First-principles data

With PET-OMat-S (machine-learned potential), we obtain for CuHg2AlTe4 (Pmn21) a formation enthalpy of -0.25 eV atom⁻¹.
With r2SCAN meta-GGA, we obtain for the Mg-Ti-Pt compound Mg4TiPt5 (P4/mmm) a formation enthalpy of -0.92 eV atom⁻¹.
With GGA-PBEsol, we obtain for Fe4Ni3Pt (I4/mmm) a formation enthalpy of -0.09 eV atom⁻¹.
With r²SCAN+SOC, we obtain for HgZn7S7Te (Pm) (remark: doubtful: it includes the strain energy of another functional's geometry) a formation enthalpy of -0.81 eV atom⁻¹.
Calculations on the tantalum aluminum carbide Ta3Al2C (P4132) with r²SCAN+rVV10 (remark: doubtful: it includes the strain energy of another functional's geometry) yield a formation enthalpy of -0.54 eV atom⁻¹.
Calculations on the zirconium titanium vanadium nitride ZrTiV2N4 (R3m) with r2SCAN meta-GGA yield a formation enthalpy of -1.49 eV atom⁻¹.
With r²SCAN-L, we obtain for WMo2Cr (F-43m) (remark: doubtful: it includes the strain energy of another functional's geometry) a formation enthalpy of 0.06 eV atom⁻¹.
Calculations on a two-dimensional crystal of magnesium manganese iodide Mg2MnI6 (P-31m) (number of layers: 1) with PET-OMat-S (machine-learned potential) (remark: doubtful: it includes the strain energy of another functional's geometry) yield a formation enthalpy of -1.00 eV atom⁻¹.